I41/amd TiO2 (anatase) as a freestanding (100) slab 8 cation layers thick, 2×1 cell, with 2 × (O replaced by 2 F) on each face per 72 Å² cell by r2SCAN+rVV10 (remark: not checked against measurements; these methods wrongly put other TiO2 phases below rutile) -> energy relative to the bulk rutile (P42/mnm) phase and free HF and H2O at 0 K 49.5 meV per cation, excess energy of the underlying bulk polymorph over bulk rutile (P42/mnm) -4.3 meV per cation